Computed values

Task: estimate the DFT-r2SCAN result for KUNbO6 in Pnma.
Answer: E(VB) − E(VB−1) 0.00 eV

Task: estimate the r²SCAN+rVV10 result for Cs4CeO4 in C2/m.
Answer: E(VB) − E(VB−1) 0.15 eV

Q: What does DFT-r2SCAN give for K3Pm2SmO6 in C2/m?
A: The E(VB) − E(VB−1) is 0.00 eV.

Q: What does r²SCAN+rVV10 give for CaSc2Te4 in Imma?
A: The E(VB) − E(VB−1) is 0.00 eV.

Q: What does r²SCAN+rVV10 give for Cs3Sc2As3 in P21/m?
A: The E(VB) − E(VB−1) is 0.33 eV.

Q: What does DFT-r2SCAN give for CsUNbO6 in P2_1/c?
A: The E(VB) − E(VB−1) is 0.00 eV.

Q: What does r²SCAN+rVV10 give for C14H16F2O2 in P-1?
A: The E(VB) − E(VB−1) is 0.03 eV.

Task: estimate the r²SCAN+rVV10 result for ordered Rb0.25K0.5Na0.25Cl in Cmcm.
Answer: E(VB) − E(VB−1) 0.00 eV